Calculated properties

formula; case; method; remark; result
Al(CH3)2(a) + MoOCl4(a) → Al(CH3)2Cl(a) + MoOCl3(a) on a Mo(110) surface; -; RPBE//rev-vdW-DF2; this method puts whole depositions too far uphill; reaction energy at infinite separation of the adsorbed species -0.37 eV
isolated neutral Be–Cl diatomic system; lowest state found, head-on (180° c.m. scattering), c.m. energies; scalar-relativistic r²SCAN; not checked against measurements; "minimum internuclear distance at a collision energy of 1000 eV 0.2645 angstrom; minimum internuclear distance at a collision energy of 3000 eV 0.1424 angstrom"
clean RuAl(110); "C atom (bonded to 3 H and Zn; one of 2 alike) of intact adsorbed ZnMe2, 1.00 nm⁻² coverage"; r²SCAN on r²SCAN+rVV10 geometries; at best metastable, as a reacted form is lower; "Q_Bader of C (ground state) -0.41 e; C Bader charge (core-hole state, incl. hole charge) -1.21 e; gain in QTAIM electron population of the adsorbate due to the core hole (exaggerates the charge transfer) 0.54"
Mo(OH)Cl4 on β-Mo2N(001) with both Mo and N atoms in the terminating layer; -; rev-vdW-DF2; -; "shortest Mo(adsorbate)–Mo(surface) bond length 2.89 angstrom; minimum bond length from adsorbed-species chlorine to surface molybdenum 2.42 angstrom; minimum bond length from adsorbed-species oxygen to surface molybdenum 2.06 angstrom; max. Mo-Cl bond length (adsorbate) 2.46 angstrom; length of the Mo–O bond in the adsorbed state 2.07 angstrom; length of the O–H bond in the adsorbed state 0.98 angstrom"